Computed values

We ran GGA-PBEsol on a neutral Si vacancy (site 2 of 4) in SnSi4C5 (space group R3m) (30-atom cell) (remark: doubtful: the moment doesn't fit the electron count, so bands are partly filled on this k-mesh) and found that its computed gap between the highest occupied and lowest unoccupied levels is 0.000 eV.

When the neutral V<sub>Cd</sub> defect in wurtzite cadmium oxide (36-atom simulation cell, -1% equibiaxial strain parallel to (0001)) is calculated with GGA-PBEsol (remark: doubtful: the moment doesn't fit the electron count, so bands are partly filled on this k-mesh), the computed gap between the highest occupied and lowest unoccupied levels is 0.000 eV.